[PBE0-D3(BJ)] gas-phase reaction SnH2Br2 → SnH2Br + Br: reactant Sn-Br distance to the leaving group = 2.466 Å, total Wiberg-Mayer bond order to the leaving ligand = 0.89, k_rel (relaxed force constant) of the bond undergoing dissociation = 194 N/m, Bader fragment charge of the leaving ligand before dissociation = -0.51 e, electronic bond dissociation energy without fragment relaxation = 344 kJ mol⁻¹
[DD-PBE0 on HSE06 geometries] 4H-SiC (P63mc), interstitial C, 4H polytype, charge 0, spin 1, about Cs symmetry, nucleus: Si with 4 C at 1.78 to 1.88 Å, 2.56 Å from the atom with the most spin (remark: the isotropic part lacks core polarization): ²⁹Si isotropic hyperfine coupling constant = -47.5 MHz, anisotropic part b of the silicon-29 hyperfine interaction (where A∥ = a + 2b) = -3.47 MHz
[LC-ωPBE] Ge_2O≡Ge dangling bond near the Ge(001)/GeO2 interface, 0.9 Å into the Ge from interface 1, total charge 0, reaction: Ge• + H2O → Ge-OH + H (remark: one path at one site in one model; the released atom ends up bonded, not free; an end point may not be fully relaxed; more than one step, with one saddle converged; the path dips below its start; not checked against measurements): E_a (forward) = 1.82 eV
[harmonic transition-state theory on optB88-vdW//rev-vdW-DF2] SiI3N(CH3)2* → N(CH3)2* + SiI3* on the Si-terminated ZrSi2(021) surface (c < a < b) (remark: the same calculation in rev-vdW-DF2 missed its lab check on barriers; the path may rise further; only an estimate, as no saddle converged): log10 k_fwd (s⁻¹) at 200 °C = 11.9, log10 k_fwd (s⁻¹) at 300 °C = 11.9, log10 k_fwd (s⁻¹) at 400 °C = 11.9, log10(k_rev/s⁻¹) at 300 °C, per site at unit coverages = 1.1, reactive sticking coefficient at 300 °C (log10) = 0.0
[scalar-relativistic ωB97M-V] an isolated pair of neutral Ge and Sb atoms, lowest electronic state found, relative to the separate atoms (remark: not checked against measurements): interaction energy at a separation of 2.2 Å = -2.017 eV
[HSE06] regular Hf-O bond near the interface of orthorhombic Hf0.5Zr0.5O2(100) on amorphous SiO2, 0.2 Å into the orthorhombic Hf0.5Zr0.5O2 from interface 1, total charge 0, reaction: Hf-O + H2 → Hf-H + H-O (remark: one path at one site in one model; not checked against measurements): initial-state energy relative to the isolated neutral site and gas-phase H2 = -0.02 eV, apparent activation energy relative to the separated neutral site and gas-phase H2 = 2.26 eV, formation energy of the final state from the neutral site and gas-phase H2 = 0.38 eV
[HSE06] zinc-blende InP (F-43m), Mn on In's site, charge -1, 5 unpaired electrons: Mn–P distance to the 4 nearest P neighbors = 2.49 Å, k_stretch(Mn–P) for the 4 nearest P atoms = 4.3 eV/Å²
[PBE0-D3(BJ)] gaseous Al(Me-amd)(CH3)2, Me-amd: N,N'-dimethylacetamidinate: Al-C coordination bond length, from central Al to ligand C = 1.964 Å, shortest bond length from the central Al to a ligand N atom = 1.940 Å, largest central-atom-to-ligand Al-N bond distance = 1.943 Å, intrinsic atomic orbital (IAO) charge on the central Al = 1.16 e, net Bader charge on the Al center = 2.39 e
[PBE0-D3(BJ)//ωB97X-D3(BJ)] dissociative ionization of gaseous CoBr(CO) to CoBr⁺ + CO + 2e⁻ by electron impact (remark: not checked against measurements): thermodynamic threshold energy at 0 K = 10.36 eV
[r2SCAN-D4//ωB97X-D3(BJ)] the gas-phase dissociative electron attachment e⁻ + TiCp2Me → TiCp2 + CH3⁻ (remark: not checked against measurements): thermodynamic threshold energy at 0 K = 2.19 eV
[r2SCAN+rVV10//rev-vdW-DF2] *MoCl5 → *MoCl4 + *Cl on C2H5*-precovered Mo(110), 3.6 C2H5* nm⁻², cell cross-section 1.12 nm^2 (remark: the same calculation in rev-vdW-DF2 missed its lab check on clean surfaces' barriers; only an estimate, as no saddle converged; further bonds break past the saddle): E_a,app (from the gas-phase reactant) = -6.05 eV
[r2SCAN+rVV10 on r2SCAN geometries] interstitial Al in amorphous MgSiO3, E_F at midgap (remark: not checked against measurements; a learned potential made the glass): most stable charge state = 3 e
[HSE06] tetragonal (P42/nmc) Hf0.5Zr0.5O2 with Gd on 3.12% of the cation sites and F on 1.56% of the anion sites, stress-free, one quasi-random Zr16Hf15GdO63F cell (remark: the same calculation in r2SCAN+rVV10 missed its lab check; functionals disagree widely): mean strain-clamped static permittivity, electronic plus ionic = 73.3, smallest principal component of the clamped static dielectric tensor = 18.7, intermediate principal static κ at fixed strain = 96.7, largest principal static ε_r at constant strain = 104.4
[r2SCAN+rVV10] Mo(NMe2)4 adsorbed on dried amorphous SiO2, with strained, exposed Si and 1.4 free OH per nm², molecularly adsorbed at 0.69 per nm² (remark: this method missed its lab check; the program warned about an electronic state; not fully relaxed; one small patch, and a learned potential made the glass; the surface is metastable, as it has a lower form; at best metastable, as a reacted form is lower in r2SCAN+rVV10): ΔE_ads (negative means binding) = -2.34 eV
[rev-vdW-DF2] C2H4* on Al/Rh-terminated RhAl(110): ΔZPE_ads = 0.06 eV, net atoms-in-molecules (AIM) charge of the adsorbate = -0.17 e, adsorption-induced work function shift Δφ for a surface area of 1.01 nm² per adsorbate = -0.44 eV, highest-frequency harmonic mode of the adsorbate = 3090 cm-1
[r2SCAN+rVV10] polar orthorhombic (Pca21) HfO2 with Ca on 6.25% of the cation sites and compensating vacancies on 3.12% of the O sites, stress-free, one quasi-random Hf30Ca2O62 cell, single domain, axis 1 the long one and 3 along the polarization as counted from fluorite (remark: not checked against measurements): stress-form piezoelectric constant (e33) = -1.19 C/m², stress-form piezoelectric constant (e31) = -1.13 C/m², stress-form piezoelectric constant (e32) = -1.42 C/m², stress-form piezoelectric constant (e15) = -0.18 C/m², stress-form piezoelectric constant (e24) = 0.53 C/m²
[transition-state theory on RPBE//r2SCAN+rVV10] clean Si(001)-2×1, with one Ge atom in the nearest like top site that isn't bonded to the site, reaction Si2H6(g) → Si2H5* + H* (dissociative adsorption) at the two atoms of one dimer (bare Si and bare Si), 2.36 nm² cell (remark: r2SCAN+rVV10 missed its lab check on barriers): common logarithm of the barrier-crossing frequency per free site, in s⁻¹, from the gas at 1 Torr and 400 °C = -1.8, common logarithm of the barrier-crossing frequency per free site, in s⁻¹, from the gas at 1 Torr and 600 °C = -1.1, common logarithm of the barrier-crossing frequency per free site, in s⁻¹, from the gas at 1 Torr and 800 °C = -0.6, common logarithm of the barrier-crossing frequency per free site, in s⁻¹, from the gas at 1 Torr and 1000 °C = -0.2
[r²SCAN] low-density a-InGaZnO4 (ρ = 5.24 g/cm³), In atom (neighbours O at 2.06, 2.13, 2.28, 2.32 and 2.48 Å; H at 1.80 Å; nearest metal Ga at 3.01 Å; 1.8 Å from the defect) at interstitial H (charge -1; as H on metal; nearest metals In at 1.8 Å, Zn at 2.7 Å, Zn at 2.7 Å, Ga at 2.9 Å and Ga at 3.3 Å) (remark: such values missed their lab check, which had only other elements; a learned potential made the glass; usually not the lowest form at this charge): C_Q (e²qQ/h) of ¹¹⁵In = -238 MHz, quadrupolar asymmetry parameter η_Q = 0.75
[scalar-relativistic MP2] isolated neutral Li–Ta atom pair, lowest potential curve found, separated-atom asymptote set to zero (remark: not checked against measurements): interaction energy at a separation of 0.125 Å = 9206.3 eV, interaction energy at a separation of 0.15 Å = 6572.5 eV, interaction energy at a separation of 0.2 Å = 3632.4 eV, interaction energy at a separation of 0.25 Å = 2196.2 eV, interaction energy at a separation of 0.3 Å = 1428.2 eV, interaction energy at a separation of 0.35 Å = 975.4 eV
[PBEsol + non-self-consistent spin-orbit coupling on rescaled r2SCAN geometries] NbAs (I41md), freestanding 1.77-nm-thick (001)-oriented thin film, 12 atomic planes, different top and bottom terminations (top: Nb), ordered array of 8.3 O adatoms per nm² on the upper surface, at 300 K, current flow in the better-conducting in-plane ⟨100⟩ direction (remark: not checked against measurements): conductance per unit width in the ballistic limit (Fermi energy shifted by -0.2 eV) = 7.35 G₀/nm, conductance per unit width in the ballistic limit (Fermi energy shifted by -0.1 eV) = 6.81 G₀/nm, conductance per unit width in the ballistic limit (Fermi energy shifted by +0.1 eV) = 5.16 G₀/nm, conductance per unit width in the ballistic limit (Fermi energy shifted by +0.2 eV) = 5.54 G₀/nm
[r²SCAN] AuAl2 (Fm-3m), slip by 1/2[1-10] on the (111) plane, d = 1.74 Å between the atomic planes on either side of the cut (remark: not checked against measurements): unstable SFE with out-of-plane relaxation only = 1361 mJ/m², normalised shear displacement at the peak of the γ-line, out-of-plane relaxation only = 0.5, ideal shear strength (atoms relaxed only normal to the slip plane) = 10.44 GPa
[r2SCAN-D4//ωB97X-D3(BJ)] gas-phase dissociative ionization e⁻ + CoCl2(NCMe) → CoCl2 + MeCN⁺ + 2 e⁻, NCMe: acetonitrile (remark: not checked against measurements): thermodynamic threshold energy at 0 K = 12.60 eV
[r2SCAN-D4//ωB97X-D3(BJ)] reaction HCOOH(g) + e⁻ → HOCO⁺(g) + H(g) + 2e⁻, parent molecule: formic acid: thermodynamic threshold energy at 0 K = 12.19 eV
[r2SCAN+rVV10] H-terminated Si(111) with one H per top-layer Si atom, etch step (*Si)3SiBr + Br(g) → (*Si)2SiBr2 + *Si• (Br• breaking the Si-Si back bond), 1.15 nm^2 surface supercell (remark: its electronic state is in doubt): d(Si–Br) of the new bond in the product = 2.31 Å